Sr3LaCo2O8 (Amm2), element: Co / PBEsol+U+V (U and V by linear response) / band gap by PBEsol+U+V 0.83 eV